Calculated properties

Within r2SCAN+rVV10, monoclinic IrPtBi4 (space group P2/m) is found to have an out-of-plane distance between a layer's outermost nuclei of 2.77 Å, a layer-to-layer distance in the crystal of 5.78 Å and a shortest interlayer contact distance d_min of 3.48 Å.
Within r2SCAN+rVV10 with HSE06 band edges, N substituting for S (N_S) in monoclinic Hf2TeS6 (space group C2/m) (site 4i at 0.17 0 0.58, in the growth that favours it most) (remark: further charges may be stable) is found to have a defect formation energy of the +1 charge state for E_F at the valence band edge of 3.07 eV and a defect formation energy of the -1 charge state for E_F at the valence band edge of 2.52 eV.
Within r²SCAN, a (101)-oriented tetragonal Mg2NF surface (space group I4_1/amd) (top layer F, then Mg) is found to have an offset of the empty surface band minimum below the bulk CBM of 0.61 eV and an average surface stress (f_xx + f_yy)/2 (positive in tension) of 1.8 N/m.
Se on P's site in beta-ZnP2 (space group P21/c) (site 4e at 0.38 0.57 0.72) was studied in HSE, where its no-phonon line energy for hole trapping by the defect in charge state 0 equals 0.73 eV, its reorganization energy for hole capture by the q = 0 defect equals 0.32 eV, its average phonon energy ⟨ħω⟩ for hole trapping at a defect of charge 0 equals 30 meV, its lower limit on the Huang–Rhys factor for hole capture by a center of charge 0 equals 10.8, its classical NMP hole-capture barrier (initial charge state 0) equals 0.13 eV and its free-to-bound emission peak (radiative hole capture, initial q = 0) equals 0.40 eV.
Within r²SCAN, the (100) surface of ZrNiBi (space group F-43m) (ending in half a plane of Ni over ZrBi) is found to have a surface relaxation Δz of the outer Ni atoms (relative to the slab center, outward positive) of -0.51 Å.
Within r2SCAN on a learned potential's paths, F vacancy migration in tetragonal Ba2Mn2OSe2F2 (space group I4/mmm) (ion charge: -1, path: the easiest) is found to have a migration barrier of 0.48 eV.
The (111) surface of cubic ZrO2 (space group Fm-3m) (ending in O over Zr) was studied in r²SCAN, where its E_surf equals 1.1 J m⁻². As measured, ZrO2 (monoclinic, P21/c) has a mean surface energy of 2.9 J/m² (surface enthalpy, hydrated surface, averaged over facets, calorimetry on nanoparticles).
a (11-1)-oriented monoclinic Cs3NaPt2(CN)8·3H2O surface (space group C2/c) (top layer N, then C, NH, Cs (out of CsC), C, H, Pt (out of PtN), a half-occupied layer of C2O2, N (out of PtN), C (out of CsC), Cs, N and H, from the bulk band edges) was studied in HSE, where its conduction band minimum below the vacuum level equals 3.3 eV.